Relaxed structures from a DFT study of Ga on Hf's site near the interface of amorphous HfO2 on amorphous InGaZn4O7

They can include metastable forms and reference structures, such as a clean host or a free molecule. Learned potentials proposed many of the starting structures, and made any amorphous part.

A periodic cell (Ga12Hf39In11O157Zn44, net moment 1 μB), relaxed in HSE06:
263
Lattice="11 0 0 0 11 0 0 0 26.5684" pbc="T T T"
O 4.397 8.583 0.131
O 2.954 6.471 0.644
O 10.962 7.14 0.553
O 9.685 9.525 0.822
In 1.445 2.537 0.856
O 6.768 8.902 0.924
Zn 0.132 10.803 0.988
Zn 7.353 7.056 1.097
O 1.924 10.018 1.201
Zn 5.846 1.736 1.32
O 6.16 5.522 1.33
Zn 2.871 8.379 1.399
In 7.894 10.519 1.402
O 1.274 4.494 1.463
O 5.157 10.919 1.493
O 7.853 1.446 2.043
O 10.872 1.569 2.007
Zn 4.415 6.037 1.959
Zn 3.325 0.071 2.109
Zn 10.143 7.936 2.161
O 2.611 1.859 2.459
Zn 5.535 9.144 2.487
O 5.409 3.137 2.58
Ga 9.289 2.336 2.705
O 8.874 4.095 2.68
Zn 6.893 4.311 2.696
O 8.431 7.223 2.777
O 4.206 7.819 2.867
Zn 1.479 5.173 3.21
O 3.463 5.413 3.61
O 7.046 9.989 3.55
Zn 0.972 1.839 3.716
In 3.736 3.194 3.712
O 0.105 6.479 3.672
O 10.265 9.157 3.887
O 3.931 10.596 3.992
In 9.031 5.679 4.111
Zn 5.742 0.209 4.38
O 1.724 3.52 4.423
Zn 8.177 8.649 4.362
O 9.908 1.858 4.458
O 7.074 4.864 4.612
Ga 3.618 7.058 4.577
O 2.169 8.345 4.582
Zn 10.097 10.925 4.693
Ga 0.382 7.933 4.769
O 4.996 2.071 5.045
O 1.245 0.299 5.092
Ga 2.711 10.028 5.17
Zn 6.344 3.362 5.499
O 8.266 7.188 5.646
O 5.037 7.39 5.691
Zn 1.028 4.671 5.901
O 10.023 4.943 5.853
Zn 9.545 3.043 6.068
Zn 6.513 6.143 6.066
O 8.897 10.431 6.119
O 2.351 6.073 6.285
O 5.994 10.846 6.378
O 0.061 7.929 6.571
Ga 1.173 1.332 6.651
O 7.753 2.418 6.735
Zn 4.659 1.305 6.774
Zn 5.348 8.98 6.756
Ga 7.667 0.507 6.94
O 0.441 2.973 6.91
O 5.355 4.521 6.896
O 3.283 9.504 6.879
In 9.448 6.561 7.307
O 2.84 1.124 7.406
Zn 10.166 9.564 7.358
Zn 3.695 5.297 7.488
Zn 1.971 7.641 7.557
O 0.13 0.269 7.73
O 7.63 5.528 7.989
In 6.576 3.665 8.424
O 6.334 8.342 8.36
O 5.235 2.028 8.503
Ga 2.658 10.452 8.474
O 7.688 0.26 8.75
Zn 0.634 3.885 8.706
O 10.671 5.573 8.724
O 9.38 8.389 8.745
O 2.602 4.144 8.904
O 3.493 6.889 8.855
O 1.471 9.069 8.853
Zn 3.318 2.354 9.216
Ga 0.257 0.916 9.455
Zn 4.629 8.35 9.475
Zn 5.74 0.537 9.612
In 6.743 6.463 9.609
O 4.193 10.248 9.597
O 2.056 0.769 9.838
O 10.701 2.587 9.814
In 7.695 9.345 9.802
O 5.356 4.903 10.033
In 10.922 8.932 10.276
Zn 8.255 1.355 10.435
O 7.369 3.126 10.4
O 10.123 10.869 10.39
In 3.308 5.511 10.453
Ga 10.275 5.921 10.457
O 8.43 6.119 10.878
O 6.071 7.992 10.858
O 4.079 2.093 11.046
O 0.508 7.131 11.074
O 6.905 10.988 11.092
Zn 5.572 3.357 11.365
O 8.929 8.869 11.484
In 3.34 10.985 11.538
Zn 8.426 4.269 11.634
O 10.426 4.559 11.71
Zn 10.773 2.632 11.773
O 1.606 9.823 11.943
O 3.711 6.937 12.042
O 2.313 4.613 12.083
Zn 2.052 7.97 12.162
Zn 9.429 10.618 12.241
O 9.086 1.603 12.291
Zn 2.756 2.678 12.404
Zn 8.307 7.387 12.546
Ga 5.17 7.954 12.569
O 4.722 9.742 12.586
Zn 6.377 10.791 12.945
O 1.03 1.846 12.975
Zn 0.552 5.465 13.072
O 5.153 4.021 13.17
O 6.546 7.039 13.423
O 3.739 0.943 13.462
O 8.186 4.107 13.56
Zn 3.485 5.104 13.635
Zn 1.054 10.869 13.696
O 6.551 1.623 13.789
O 1.403 7.13 13.776
Ga 8.278 2.279 13.86
O 9.562 6.667 13.881
O 10.207 9.979 13.88
Zn 6.496 5.094 13.982
Zn 10.755 8.13 14.338
O 7.173 9.606 14.295
O 2.964 3.202 14.405
O 10.936 4.276 14.639
Zn 4.082 10.268 14.613
Hf 4.819 2.24 14.684
O 4.521 8.211 14.729
O 2.192 9.731 14.902
Hf 1.143 2.7 14.988
O 9.306 1.536 15.186
Hf 9.287 5.271 15.352
O 3.113 5.76 15.446
Hf 2.585 7.717 15.427
Hf 8.751 10.335 15.383
Hf 6.514 7.857 15.531
O 0.982 0.865 15.595
O 7.276 5.906 15.614
O 4.787 0.701 16.028
O 5.117 3.777 16.041
O 8.482 8.354 16.113
O 8.206 3.778 16.241
O 0.654 7.946 16.16
O 7.559 0.464 16.577
O 10.264 10.002 16.619
O 1.839 3.314 16.81
Hf 1.318 10.281 16.864
O 5.399 6.577 17.022
O 5.881 9.111 17.014
Hf 3.397 4.626 17.126
O 9.829 6.035 17.134
Hf 8.749 2.084 17.226
O 2.909 8.769 17.195
Hf 6.606 4.723 17.38
Hf 10.105 8.045 17.467
Hf 5.86 0.076 17.679
O 1.95 0.702 18.075
O 10.265 3.512 18.058
Hf 4.483 7.933 18.192
O 10.155 1.036 18.305
O 7.257 2.858 18.333
O 2.986 6.221 18.307
Hf 0.92 2.302 18.522
O 4.897 4.258 18.503
O 0.333 9.401 18.647
O 7.696 5.814 18.753
O 8.761 8.667 18.919
O 7.489 0.277 19.043
O 4.737 9.886 18.971
O 5.1 1.488 19.23
O 2.338 3.793 19.21
Hf 9.572 5.098 19.19
O 0.317 6.864 19.335
Hf 9.365 10.607 19.582
O 5.652 7.42 19.828
Hf 4.198 3.226 20.1
Hf 1.864 5.679 20.07
Hf 7.222 1.993 20.324
Hf 7.678 7.667 20.285
O 8.667 3.63 20.375
Hf 1.082 8.767 20.364
O 0.659 1.988 20.525
O 2.777 7.574 20.591
O 2.412 10.306 20.581
Hf 4.368 10.964 20.57
O 10.967 4.664 20.722
O 8.998 1.126 20.85
O 9.017 6.398 20.922
O 5.911 3.417 21.117
O 10.9 10.342 21.064
O 3.349 1.658 21.212
O 3.581 5.006 21.171
O 8.363 9.502 21.286
O 6.176 0.528 21.46
Hf 10.041 2.738 21.563
Hf 4.701 7.372 21.659
Hf 1.601 0.701 21.868
O 4.759 9.425 21.866
O 10.972 8.015 22.074
O 6.736 7.943 22.153
O 1.409 5.967 22.297
Hf 10.241 5.893 22.464
O 7.873 2.546 22.671
O 5.72 5.88 22.652
Hf 6.646 9.978 22.701
O 10.845 1.171 22.934
Hf 9.912 9.876 22.86
O 1.76 3.295 22.994
Hf 6.556 4.092 22.976
Hf 2.976 4.728 23.129
O 1.727 9.746 23.051
O 10.302 3.947 23.192
O 3.562 7.268 23.346
O 8.274 5.519 23.428
Hf 1.543 7.74 23.467
O 8.306 10.896 23.535
O 4.629 3.523 23.637
O 5.746 0.816 23.82
O 2.308 1.034 23.838
O 8.838 8.305 23.798
Hf 7.111 7.114 24.127
Hf 0.565 2.455 24.487
O 10.966 6.72 24.472
O 6.074 8.962 24.496
Hf 7.791 1.522 24.604
O 10.841 9.656 24.719
Hf 4.021 1.948 24.853
Zn 9.159 4.152 24.892
O 2.467 5.673 24.862
O 7.212 3.588 24.963
O 9.558 2.075 25.129
Hf 1.968 10.421 25.083
O 5.621 6.135 25.261
O 2.156 8.378 25.292
Hf 3.915 7.159 25.459
O 3.91 10.991 25.544
O 2.405 2.927 25.626
Hf 9.869 8.112 25.631
O 10.998 4.104 25.734
O 8.221 6.989 25.908
O 0.865 0.893 26.042
O 6.996 0.312 26.09
Ga 5.541 9.983 26.198
O 5.102 2.65 26.337
Zn 5.929 4.417 26.251
Hf 1.093 5.657 26.39

A periodic cell (Ga12Hf39In11O157Zn44, charge -1), relaxed in HSE06:
263
Lattice="11 0 0 0 11 0 0 0 26.5684" pbc="T T T"
O 4.356 8.583 0.264
O 10.965 7.129 0.542
O 2.953 6.472 0.665
In 1.509 2.503 0.85
O 9.707 9.519 0.816
O 6.752 8.905 0.997
Zn 0.181 10.775 1.028
Zn 7.352 7.066 1.094
Zn 5.871 1.734 1.331
O 6.164 5.524 1.327
In 7.925 10.507 1.423
O 1.286 4.462 1.466
Zn 2.83 8.345 1.498
O 1.835 9.942 1.602
O 5.141 10.93 1.554
O 10.905 1.577 2.01
Zn 4.425 6.051 1.973
O 7.875 1.424 2.114
Zn 10.163 7.942 2.148
Zn 3.319 0.037 2.202
O 2.646 1.856 2.481
O 5.458 3.119 2.62
Zn 5.535 9.128 2.555
Ga 9.322 2.333 2.71
O 8.899 4.092 2.684
Zn 6.919 4.32 2.685
O 8.457 7.212 2.776
O 4.229 7.786 2.949
Zn 1.498 5.148 3.208
O 3.478 5.385 3.623
O 7.062 9.979 3.593
Zn 0.997 1.826 3.716
In 3.766 3.19 3.724
O 0.131 6.465 3.681
O 10.259 9.143 3.908
In 9.059 5.672 4.111
O 3.977 10.58 4.067
Zn 5.783 0.22 4.405
O 1.743 3.503 4.442
Zn 8.198 8.628 4.358
O 9.938 1.854 4.47
O 7.099 4.863 4.617
Ga 3.62 7.014 4.634
O 2.181 8.324 4.627
Zn 10.111 10.919 4.699
Ga 0.392 7.926 4.773
O 1.263 0.287 5.106
O 5.02 2.065 5.066
Ga 2.719 10.008 5.194
Zn 6.368 3.358 5.492
O 8.287 7.18 5.655
O 5.042 7.36 5.752
Zn 1.049 4.662 5.903
O 10.044 4.937 5.862
Zn 9.566 3.036 6.071
Zn 6.539 6.133 6.077
O 8.928 10.443 6.146
O 2.385 6.065 6.279
O 6.013 10.838 6.412
O 0.079 7.918 6.581
Ga 1.191 1.327 6.657
O 7.771 2.417 6.747
Zn 4.673 1.295 6.786
Zn 5.362 8.974 6.771
O 0.457 2.966 6.924
O 5.369 4.504 6.902
O 3.282 9.484 6.91
Ga 7.687 0.506 6.959
In 9.464 6.556 7.315
O 2.855 1.117 7.422
Zn 10.189 9.554 7.371
Zn 3.721 5.298 7.501
Zn 2.002 7.656 7.552
O 0.162 0.256 7.744
O 7.638 5.528 7.997
In 6.589 3.658 8.427
O 6.344 8.342 8.381
O 5.246 2.023 8.515
Ga 2.655 10.448 8.49
Zn 0.642 3.878 8.715
O 10.677 5.563 8.733
O 7.703 0.26 8.768
O 9.393 8.382 8.757
O 2.609 4.143 8.908
O 3.503 6.886 8.858
O 1.476 9.059 8.874
Zn 3.327 2.353 9.219
Ga 0.259 0.911 9.466
Zn 4.633 8.348 9.497
Zn 5.742 0.529 9.621
In 6.742 6.462 9.617
O 4.194 10.245 9.611
O 10.697 2.581 9.816
In 7.704 9.34 9.814
O 2.058 0.768 9.853
O 5.356 4.902 10.038
In 10.932 8.926 10.297
Zn 8.249 1.353 10.447
O 7.365 3.124 10.405
O 10.128 10.862 10.401
In 3.307 5.511 10.461
Ga 10.273 5.915 10.463
O 8.429 6.116 10.882
O 6.072 7.988 10.875
O 4.075 2.096 11.05
O 0.503 7.119 11.092
O 6.902 10.98 11.099
Zn 5.565 3.357 11.37
O 8.933 8.861 11.494
In 3.333 10.98 11.545
Zn 8.419 4.266 11.638
O 10.418 4.549 11.71
Zn 10.754 2.623 11.778
O 1.599 9.809 11.945
O 3.706 6.947 12.03
O 2.304 4.615 12.082
Zn 2.047 7.959 12.186
Zn 9.424 10.615 12.248
O 9.071 1.594 12.301
Zn 2.733 2.677 12.394
Zn 8.307 7.382 12.558
Ga 5.163 7.95 12.59
O 4.716 9.742 12.593
O 1.015 1.83 12.964
Zn 6.369 10.794 12.951
Zn 0.513 5.473 13.089
O 5.13 4.02 13.175
O 6.547 7.024 13.424
O 3.713 0.935 13.456
O 8.171 4.096 13.554
Zn 3.451 5.086 13.657
Zn 1.056 10.849 13.697
O 6.534 1.63 13.782
O 1.399 7.12 13.798
Ga 8.268 2.272 13.883
O 9.574 6.633 13.873
O 10.209 9.959 13.878
Zn 6.485 5.083 13.976
O 7.17 9.591 14.269
O 2.931 3.188 14.392
Zn 10.742 8.11 14.364
O 10.915 4.256 14.635
Zn 4.075 10.257 14.614
Hf 4.792 2.237 14.677
O 4.514 8.184 14.711
O 2.195 9.711 14.905
Hf 1.112 2.675 14.983
O 9.329 1.524 15.18
Hf 9.272 5.245 15.366
Hf 8.745 10.319 15.363
O 3.087 5.747 15.463
Hf 2.582 7.71 15.453
Hf 6.509 7.837 15.532
O 0.983 0.83 15.575
O 7.265 5.879 15.611
O 4.764 0.687 16.008
O 5.066 3.755 16.043
O 8.493 8.325 16.057
O 8.193 3.732 16.221
O 0.648 7.966 16.18
O 7.522 0.475 16.49
O 10.234 10 16.632
O 1.812 3.298 16.796
Hf 1.297 10.276 16.872
O 5.397 6.589 17.013
O 5.881 9.115 16.986
Hf 3.366 4.614 17.149
O 9.829 6.03 17.127
Hf 8.721 2.042 17.244
O 2.906 8.773 17.211
Hf 6.596 4.692 17.375
Hf 10.078 8.034 17.477
Hf 5.861 0.082 17.646
O 1.934 0.706 18.062
O 10.243 3.518 18.053
Hf 4.491 7.926 18.202
O 10.182 1.047 18.283
O 7.233 2.857 18.325
O 2.991 6.238 18.314
Hf 0.897 2.312 18.52
O 4.883 4.271 18.503
O 7.68 5.745 18.709
O 0.26 9.417 18.684
O 8.661 8.662 18.826
O 7.559 0.329 18.937
O 4.749 9.888 18.94
O 5.089 1.498 19.177
O 2.325 3.826 19.179
Hf 9.535 5.083 19.194
O 0.323 6.893 19.337
Hf 9.399 10.574 19.554
O 5.663 7.487 19.86
Hf 4.187 3.251 20.105
Hf 1.851 5.697 20.086
Hf 7.213 1.961 20.317
O 8.654 3.608 20.359
Hf 7.69 7.774 20.357
Hf 1.081 8.784 20.391
O 0.636 2.021 20.523
O 2.392 10.334 20.506
Hf 4.339 10.996 20.501
O 2.786 7.588 20.602
O 10.938 4.691 20.73
O 8.993 1.093 20.847
O 8.97 6.411 20.928
O 5.899 3.393 21.122
O 10.947 10.392 21.083
O 3.328 1.679 21.16
O 3.553 4.975 21.191
O 8.598 9.418 21.174
O 6.185 0.43 21.321
Hf 10.002 2.733 21.582
Hf 4.705 7.479 21.689
Hf 1.581 0.708 21.836
O 4.574 9.526 21.949
O 10.977 8.027 22.076
O 6.684 8.204 22.213
O 1.395 5.982 22.296
Hf 10.222 5.914 22.466
O 5.84 5.977 22.569
O 7.876 2.573 22.655
Hf 9.819 9.901 22.813
O 10.839 1.173 22.946
O 1.716 3.313 23
Hf 6.544 4.114 22.968
O 1.777 9.733 22.99
Hf 6.267 10.227 22.959
O 10.278 3.965 23.189
Hf 2.942 4.736 23.157
O 3.564 7.24 23.346
O 8.269 5.543 23.467
Hf 1.537 7.744 23.473
O 8.164 10.867 23.507
O 4.616 3.61 23.661
O 2.358 1.052 23.777
O 8.844 8.294 23.786
O 5.705 0.945 23.937
Hf 7.098 7.171 24.082
Hf 0.546 2.475 24.497
O 10.965 6.725 24.469
Hf 7.716 1.517 24.636
O 5.875 8.948 24.623
O 10.847 9.642 24.655
Hf 4.091 1.91 24.849
Zn 9.131 4.143 24.879
O 2.459 5.725 24.881
O 7.183 3.587 24.955
Hf 1.943 10.451 24.967
O 9.522 2.065 25.108
O 5.611 6.15 25.227
O 2.19 8.437 25.28
Hf 3.932 7.221 25.484
O 2.379 2.93 25.6
Hf 9.874 8.119 25.611
O 3.811 10.996 25.646
O 10.966 4.114 25.73
O 8.19 7.064 25.899
O 0.875 0.85 26.047
O 7.02 0.304 26.191
Zn 5.892 4.441 26.226
Ga 5.474 10.012 26.326
O 5.076 2.673 26.381
Hf 1.094 5.636 26.402

A periodic cell (Ga12Hf39In11O157Zn44, charge -1), relaxed in HSE06:
263
Lattice="11 0 0 0 11 0 0 0 26.5684" pbc="T T T"
O 4.307 8.769 0.108
O 2.943 6.545 0.626
O 10.949 7.145 0.575
In 1.603 2.542 0.708
O 9.688 9.522 0.929
Zn 0.118 10.844 1.021
O 6.761 8.838 1.13
Zn 7.385 7.015 1.187
Zn 5.937 1.737 1.307
O 1.377 4.474 1.365
O 6.172 5.489 1.353
Zn 3.358 0.116 1.523
Zn 2.841 8.396 1.505
O 1.776 9.954 1.5
O 5.27 10.915 1.486
In 7.933 10.486 1.607
Zn 4.431 6.062 1.939
O 10.966 1.627 1.979
O 7.927 1.453 2.139
Zn 10.197 7.966 2.203
O 2.733 1.84 2.312
O 5.546 3.066 2.645
Ga 9.389 2.351 2.715
O 8.957 4.11 2.685
Zn 6.974 4.299 2.701
Zn 5.43 9.248 2.701
O 8.495 7.213 2.83
O 4.205 7.773 2.891
Zn 1.528 5.117 3.139
Zn 1.12 1.741 3.604
In 3.804 3.151 3.65
O 3.51 5.351 3.565
O 7.118 10.012 3.645
O 0.188 6.446 3.682
O 10.302 9.133 3.957
O 4.133 10.471 3.996
In 9.102 5.667 4.13
O 1.782 3.452 4.347
Zn 8.234 8.645 4.428
Zn 5.822 0.279 4.45
O 9.982 1.838 4.468
O 7.141 4.854 4.626
Ga 3.623 6.971 4.615
O 2.223 8.325 4.601
Zn 10.151 10.924 4.706
Ga 0.451 7.905 4.785
O 1.371 0.299 5.051
O 5.019 2.075 5.082
Ga 2.824 10.006 5.107
Zn 6.387 3.358 5.495
O 8.318 7.172 5.685
O 5.072 7.363 5.695
Zn 1.103 4.628 5.824
O 10.091 4.923 5.86
Zn 9.61 3.018 6.056
Zn 6.559 6.138 6.063
O 8.948 10.421 6.139
O 2.438 6.044 6.177
O 6.035 10.84 6.444
Ga 1.252 1.323 6.608
O 0.137 7.901 6.596
O 7.807 2.408 6.744
Zn 4.715 1.305 6.813
Zn 5.334 8.949 6.805
O 0.53 2.969 6.885
O 5.409 4.51 6.906
O 3.298 9.495 6.881
Ga 7.717 0.496 6.962
In 9.502 6.542 7.318
O 2.895 1.126 7.421
Zn 10.231 9.55 7.354
Zn 3.751 5.316 7.458
Zn 2.051 7.689 7.525
O 0.18 0.282 7.693
O 7.679 5.522 8.009
In 6.63 3.669 8.432
O 6.3 8.331 8.412
O 5.274 2.043 8.543
Ga 2.698 10.46 8.481
Zn 0.673 3.886 8.675
O 10.716 5.569 8.727
O 9.398 8.4 8.741
O 7.721 0.262 8.773
O 3.511 6.888 8.756
O 2.632 4.165 8.907
O 1.493 9.098 8.869
Zn 3.343 2.373 9.215
Ga 0.287 0.932 9.422
Zn 5.772 0.524 9.618
In 6.77 6.498 9.598
O 4.215 10.252 9.634
Zn 4.591 8.315 9.653
O 2.082 0.797 9.832
O 10.722 2.602 9.79
In 7.713 9.355 9.826
O 5.381 4.953 10.063
In 10.918 8.959 10.258
Zn 8.282 1.362 10.45
O 7.386 3.138 10.416
In 3.324 5.561 10.419
O 10.148 10.914 10.386
Ga 10.311 5.934 10.452
O 8.471 6.128 10.864
O 6.242 8.049 10.916
O 6.934 0.018 11.115
O 4.065 2.155 11.064
O 0.527 7.16 11.051
Zn 5.573 3.393 11.37
In 3.352 0.035 11.547
O 8.999 8.902 11.493
Zn 8.465 4.287 11.616
O 3.756 7.326 11.585
O 10.483 4.571 11.7
Zn 10.773 2.631 11.751
O 1.6 9.911 11.971
Zn 2.041 8.045 12.106
O 2.432 4.741 12.151
O 9.102 1.612 12.314
Zn 9.491 10.641 12.266
Zn 2.743 2.732 12.411
Zn 8.305 7.414 12.508
Ga 5.194 8.027 12.574
O 4.768 9.825 12.618
O 1.026 1.889 12.976
Zn 6.436 10.829 12.974
Zn 0.598 5.479 13.067
O 5.15 4.025 13.208
O 6.553 7.048 13.401
O 3.724 0.988 13.465
O 8.193 4.115 13.529
O 1.46 7.157 13.717
Zn 1.071 10.89 13.715
O 6.559 1.646 13.83
Zn 3.485 4.997 13.826
Ga 8.289 2.291 13.885
Zn 6.511 5.121 13.937
O 9.562 6.678 13.852
O 10.221 9.98 13.925
Zn 10.765 8.116 14.325
O 7.201 9.604 14.315
O 2.92 3.18 14.429
O 10.934 4.291 14.617
O 4.524 8.152 14.623
Zn 4.088 10.293 14.585
Hf 4.804 2.247 14.708
O 2.221 9.749 14.905
Hf 1.092 2.686 15.012
O 9.335 1.55 15.203
Hf 9.261 5.266 15.306
Hf 2.598 7.733 15.391
Hf 8.782 10.298 15.444
O 3.035 5.763 15.541
Hf 6.536 7.865 15.528
O 0.968 0.841 15.606
O 7.247 5.906 15.59
O 4.771 0.689 16.016
O 5.011 3.779 16.074
O 0.658 7.93 16.122
O 8.484 8.34 16.143
O 8.155 3.76 16.185
O 7.558 0.451 16.579
O 10.28 9.966 16.721
O 1.788 3.306 16.825
Hf 1.336 10.247 16.883
O 5.377 6.59 17.011
O 5.866 9.117 17.001
O 9.797 6.011 17.062
O 2.95 8.747 17.148
Hf 8.719 2.1 17.216
Hf 3.313 4.657 17.244
Hf 6.566 4.714 17.352
Hf 10.174 7.968 17.527
Hf 5.829 0.084 17.68
O 10.205 3.507 18.046
O 1.902 0.688 18.102
Hf 4.493 7.931 18.195
O 10.101 1.024 18.314
O 7.199 2.842 18.296
Hf 0.85 2.29 18.525
O 4.861 4.297 18.53
O 2.987 6.276 18.464
O 0.536 9.217 18.641
O 7.67 5.768 18.674
O 7.417 0.266 19.046
O 8.809 8.651 18.967
O 4.677 9.908 18.963
O 5.059 1.517 19.205
O 2.262 3.848 19.192
Hf 9.531 5.121 19.167
O 0.147 6.654 19.214
Hf 9.264 10.632 19.605
O 5.625 7.483 19.889
Hf 4.133 3.275 20.125
Hf 1.742 5.657 20.185
Hf 7.142 2.019 20.309
O 8.601 3.634 20.36
Hf 7.648 7.78 20.384
O 0.529 2.012 20.503
Hf 1.08 8.885 20.491
Hf 4.326 0.025 20.558
O 2.369 10.386 20.669
O 10.855 4.675 20.794
O 2.619 7.535 20.836
O 8.903 1.15 20.865
O 8.87 6.393 20.966
O 10.791 10.374 21.035
O 3.282 1.725 21.134
O 5.853 3.449 21.113
O 3.406 4.849 21.327
O 8.308 9.543 21.308
O 6.118 0.553 21.417
Hf 9.923 2.774 21.584
Hf 4.669 7.427 21.74
Hf 1.532 0.839 21.899
O 4.686 9.491 21.884
O 10.92 7.899 22.019
O 6.664 8.057 22.263
O 1.323 5.817 22.407
Hf 10.115 5.926 22.512
O 7.805 2.594 22.687
O 5.713 5.929 22.67
O 1.503 2.967 22.829
Hf 6.498 10.124 22.798
Hf 9.894 9.901 22.904
O 10.761 1.093 23.029
Hf 6.433 4.084 22.996
O 1.334 9.694 22.99
O 10.188 3.954 23.242
Hf 2.719 4.412 23.258
O 3.59 7.505 23.422
Hf 1.538 7.651 23.427
O 8.22 5.542 23.513
O 4.52 3.496 23.63
O 8.244 10.925 23.558
O 2.603 0.764 23.672
O 8.857 8.287 23.813
O 5.68 0.775 24.061
Hf 7.075 7.152 24.166
Hf 0.288 2.525 24.534
O 10.94 6.773 24.501
O 6.081 8.993 24.622
Hf 7.633 1.487 24.668
O 2.422 5.775 24.793
Hf 4.088 1.766 24.859
Zn 8.988 4.214 24.943
O 10.673 9.807 24.863
O 7.057 3.589 24.975
Hf 1.756 10.464 24.982
O 9.379 2.168 25.212
O 2.279 3.045 25.291
O 5.564 6.209 25.318
O 2.051 8.464 25.255
Hf 3.881 7.284 25.473
O 10.868 4.213 25.739
Hf 9.846 8.149 25.679
O 3.344 0.293 26.029
O 0.732 0.998 25.991
O 8.181 7.061 25.96
O 7.16 0.237 26.255
Zn 5.807 4.434 26.264
O 4.987 2.665 26.413
Hf 1.067 5.702 26.354
Ga 5.809 9.836 26.366
